Formula	Symmetry	Case	Method	Result
RuRh3In4	Im-3m, no. 229	-	r2SCAN+rVV10	G-modulus 86 GPa; Young's modulus 223 GPa
Sr12Nd4O15	Im-3m, no. 229	-	r2SCAN	enthalpy of formation -2.79 eV atom⁻¹
NbMoO4	P-421m	-	HSE06	enthalpy of formation -2.31 eV atom⁻¹
Li3Ba2NbN4	Pnnm, no. 58	-	HSE06	magnetization M 0.00 μ_B/atom
Li2Pt3P	P4132, no. 213	-	r2SCAN	B0 151 GPa
GaSiAsSe	R3m	-	r2SCAN	ε∞ (r2SCAN) 8.12
MnAg3	Imma, no. 74	(112) facet	r2SCAN	E_vac − EF 4.27 eV
Mn5Ti4O18	P-1, no. 2	-	r2SCAN	enthalpy of formation -2.56 eV atom⁻¹